Computed values

According to r2SCAN, CeIrGe in Pnma has a density of 11.39 g/cm³, a cohesive energy of 5.93 eV/atom and a states at Fermi level of 1.29 per eV per atom. According to r2SCAN, Ho4OsCu3 in Cmmm has a density of 10.80 g/cm³, an energy above competing phases of 6 meV/atom and a states at Fermi level of 0.53 per eV per atom. At the a test of r²SCAN's magnetic order (no splitting calculated) level, Sr2YbRuO6 in P21/c shows a mean altermagnetic splitting in HSE06 of 0.000 eV. According to HSE06, perovskite SrBiO3 has a magnetic moment of 0.00 μB/atom. At the r²SCAN+rVV10 level, Rb4RaAs2 in P2_1/m shows a formation energy of -0.63 eV/atom. At the HSE06 level, MoF3 in Pnma shows a computed band gap of 4.01 eV. According to r2SCAN, dicalcium silicide in Fm-3m has a density of 1.96 g/cm³ and a cohesive energy of 3.49 eV/atom. Measurements on Ca2Si (Pnma) find a density of 2.12 g/cm³ (X-ray). At the r²SCANh level, Ra2AcTaO6 in I4/m shows a computed band gap of 4.85 eV.